crystal; space group; case; functional; remark; result
C diffusion along the Σ3 (112)[1-10] symmetric tilt grain boundary in fcc Ir; -; -; RPBE; the same calculation in r2SCAN missed its lab check; "relative energy of substitutional C, referenced to the most stable C state there 0.91 eV; excess energy of C on an interstitial site over the most favorable C configuration there 0.00 eV"
Al(CH3CH(CH2)CH3)2(Me-amd) adsorbed on Al-terminated Ni2Al3(10-11); -; Me-amd: N,N'-dimethylacetamidinate; r2SCAN+rVV10//rev-vdW-DF2; the same calculation in rev-vdW-DF2 missed its lab check on binding energies; "harmonic-oscillator adsorption free energy at 10 Pa, 200 °C -0.74 eV; harmonic-oscillator adsorption free energy at 10 Pa, 300 °C -0.37 eV; harmonic-oscillator adsorption free energy at 10 Pa, 400 °C -0.01 eV"
gas-phase dissociative ionization e⁻ + Hf(OMe)4(PMe3) → Hf(OMe)4 + PMe3⁺ + 2 e⁻; -; -; B2GP-PLYP-D3(BJ)//ωB97X-D3(BJ); not checked against measurements; thermochemical threshold at 0 K 8.27 eV
Pb-substituted 4H-SiC (P63mc, 6.25% of Si atoms replaced, dopant density 3.0×10²¹ cm⁻³); -; r2SCAN cell dimensions of the dopant-free crystal, periodic neutral dopants, h site 4-fold coordinated by C, local point group 3m, spin-orbit effects excluded; LAK on r2SCAN geometries; "not checked against measurements; another form is close in energy, and other methods may prefer it"; "zone-folding-corrected conduction-band group velocity relative to the undoped band's, at the Fermi level that one electron per dopant would give 0.95; conduction-band spectral weight after unfolding, at the energy one electron per impurity atom would reach 87 %; Pb-projected weight of the conduction band at the EF expected for one electron per dopant 3.4 %; projected weight of the undoped conduction band on the atom to be replaced, at the level one electron per dopant would reach 4.7 %"
amorphous multicomponent oxide with In, Ga and Zn cations in a mole ratio of 1:3:6; -; "O atom (bonded to 1 Ga and 2 Zn; 3.72 Å from the defect) at interstitial H (charge -1; as H on metal; nearest metals Ga at 1.6 Å, Ga at 2.0 Å, Ga at 2.9 Å, In at 3.0 Å and Zn at 3.3 Å)"; r2SCAN; "such values missed their lab check; a learned potential made the glass; usually not the lowest form at this charge"; "oxygen-17 quadrupolar coupling C_Q 5.46 MHz; electric-field-gradient (EFG) asymmetry η 0.65"
Cl-decorated V_O near the interface between the (001) face of monoclinic HfO₂ and amorphous SiO₂; -; defect depth 0.2 Å from interface 1, host m-HfO₂; HISS; "one site in one model; shallow levels aren't counted; the defect moves or rebonds away from this site; includes a wider rearrangement of the stack; its depth differs with its charge"; "q_stable at EF = E_VBM of monoclinic HfO₂ 1 e; most stable charge state with the Fermi level at the conduction-band minimum of monoclinic HfO₂ -1 e"
Ni(PF₃)₄* → Ni(PF₃)₃* + PF₃* over NiAl(110) terminated by Al and Ni, PF₃ precoverage 1.8 nm⁻²; -; surface cell area 1.64 nm²; RPBE//rev-vdW-DF2; -; "apparent activation barrier, referenced to the gas-phase reactant 1.46 eV; transition-state destabilisation relative to the clean surface, both energies referenced to the gas (positive = less stable) -0.19 eV"
isolated P atom on a single WSe₂ layer; -; -; rev-vdW-DF2; not checked against measurements; adsorption energy relative to the free atom (negative = bound) -0.520 eV
zincblende silicon carbide; -; B_C-P_Si, 3C polytype, charge +1, spin 1/2, about Cs symmetry, nucleus: P with 3 C at 1.83 Å and 1 B at 1.86 Å, part of the defect, 1.86 Å from the atom with the most spin; DD-PBE0 on HSE06 geometries; "probably depends on the cell's size; the isotropic part lacks core polarization"; "A_iso(³¹P) -39.8 MHz; axial hyperfine parameter b of phosphorus-31 (with A∥ = a + 2b) -1.25 MHz"
α-cristobalite SiO₂(101) surface with 4.9 single silanol groups per nm²; -; "C atom (in C2H6NSi; bonded to 3 H and N) of the adsorbed product of the step O-SiH(NMe2)2* → O-SiH(NMeCH2)* + HNMe2 (earlier: SiH(NMe2)3 binds at O-H and loses NMe2 as HNMe2), at a coverage of 0.61/nm²"; r2SCAN ΔSCF on r2SCAN+rVV10 geometries; "not checked against measurements; the product may have lower forms"; C 1s BE shift relative to C coordinated to 3 H and one N in tris(dimethylamino)silane (TDMAS) vapor 0.26 eV
ordered Ga₀.₈₇₅Al₀.₁₂₅As; F-43m, No. 216; Bi incorporated on the Al sublattice, chemically ordered alloy; r2SCAN with HSE06 band edges; a further charge may be stable; "max. stable charge state q 2 e; lowest stable charge state 0.00 e"
reaction Hf(N(CH3)2)3Cp(NH)* → Hf(N(CH3)2)3(Cp)* + NH* on Hf/N-terminated HfN(100); -; -; RPBE//rev-vdW-DF2; this method puts whole depositions too far uphill; ΔE of reaction with adsorbates at infinite separation 1.81 eV